Calculated properties

Calculations on a film of AuSn (10-11) on ZnTe (100) with r²SCAN+rVV10 (remark: this method failed a lab check: work of separation) yield a work of separation of 0.57 J/m².
Calculations on a film of CuAl (11-2) on SiO2 (100) (I-42d) with r²SCAN+rVV10 (remark: this method failed a lab check: work of separation) yield a work of separation of 1.04 J/m².
With r²SCAN+rVV10, we obtain for a film of LaYO3 (100) on Y3Al5O12 (110) a work of separation of 2.22 J/m² and an interface dipole of -0.38 eV.
With r²SCAN+rVV10, we obtain for a film of HfSi2 (010) on In (001) (remark: the work of separation and contact potential missed their lab checks) a work of separation of 1.87 J/m² and a contact potential of 0.32 eV.
Calculations on P3121 GeO2(10-11) on Fm-3m LuN(100) with r²SCAN+rVV10 yield a work of separation of 1.84 J/m² and an interface dipole of 2.47 eV.
Calculations on a film of SiO2 (100) (I-42d) on InS (010) with r²SCAN+rVV10 yield a work of separation of 0.81 J/m² and an interface dipole of -0.69 eV.
Calculations on a film of Ag (111) on TaN (10-10) (P-62m) with r²SCAN+rVV10 yield a work of separation of 2.31 J/m², a shortest distance across of 2.86 Å and a contact potential of -0.19 eV.
Calculations on a film of Si (111) on Mg2Ge (111) with r²SCAN+rVV10 yield a work of separation of 1.32 J/m² and an interface dipole of 1.73 eV.
Calculations on a film of Cu3Sn (100) on SiO2 (101) (P4_12_12) with r²SCAN+rVV10 (remark: this method failed a lab check: work of separation) yield a work of separation of 1.40 J/m².
With r²SCAN+rVV10, we obtain for a film of NbAs (001) on GeAsSe (001) (remark: this method failed a lab check: work of separation) a work of separation of 0.43 J/m².
With r²SCAN+rVV10, we obtain for a film of ZrIr3 (111) on trigonal GeO2 (10-10) (remark: this method failed a lab check: work of separation) a work of separation of 2.73 J/m².
Calculations on Fd-3m LaRu2(100) on C2/m Ni3Sn4(100) with r²SCAN+rVV10 yield a work of separation of 2.93 J/m² and a contact potential of -0.72 eV.
Calculations on a film of BaTiF6 (01-12) on SiO2 (100) (I-42d) with r²SCAN+rVV10 yield a work of separation of 0.84 J/m² and an interface dipole of -0.58 eV.
Calculations on a film of Ni3Sn4 (100) on cubic ZnS (100) with r²SCAN+rVV10 (remark: this method failed a lab check: work of separation) yield a work of separation of 1.10 J/m².
Calculations on P41212 SiO2(001) on Fm-3m SrSe(100) with r²SCAN+rVV10 yield a work of separation of 0.35 J/m².
With r²SCAN+rVV10, we obtain for a film of trigonal SiO2 (01-11) on cubic C (110) a work of separation of 1.46 J/m² and an interface dipole of -0.47 eV.
With r²SCAN+rVV10, we obtain for a film of In2O3 (100) on PrN (100) a work of separation of 1.74 J/m² and an interface dipole of 1.76 eV.
With r²SCAN+rVV10, we obtain for a film of Sr3P4 (100) on ThOTe (001) a work of separation of 0.31 J/m².
Calculations on a film of TaP (001) on ZnSnF6 (01-12) with r²SCAN+rVV10 (remark: this method failed a lab check: work of separation) yield a work of separation of 1.27 J/m².
With r²SCAN+rVV10, we obtain for I-42d SiO2(100) on F-43m TiNiSn(110) a work of separation of 1.41 J/m² and an interface dipole of 0.63 eV.
Calculations on a film of PdGe (111) on Pd2Ge (10-10) with r²SCAN+rVV10 yield a work of separation of 2.68 J/m², a shortest distance across of 2.38 Å and a contact potential of -0.25 eV.
With r²SCAN+rVV10, we obtain for I41md NbP(001) on Fm-3m YN(100) (remark: this method failed a lab check: work of separation) a work of separation of 2.49 J/m².
With r²SCAN+rVV10, we obtain for a film of Ho (10-10) on SiO2 (101) (P4_32_12) (remark: this method failed a lab check: work of separation) a work of separation of 2.57 J/m².
Calculations on α-silicon nitride-type Si3N4 (10−10) covered by Ir (111) with r²SCAN+rVV10 (remark: this method failed its lab check) yield a work of separation of 2.21 J/m², a work of adhesion (at most twice the metal's surface energy) of 2.21 J/m² and a contact angle of 104 degrees.